Calculated properties

Q: What does PBEsol on r2SCAN+rVV10 geometries give for a free-standing (110) film of 6 cation layers cut from rutile (P42/mnm) TiO2 (2×1 cell, bare, doped with 2 Gd for Ti and 1 O vacancy per 38 Å² cell, dopants in the outermost cation layer) (remark: the same calculation in r2SCAN+rVV10 missed its lab check; includes a lasting rearrangement of the host)?
A: The segregation energy relative to the film center (negative if favorable) is -0.307 eV per Gd.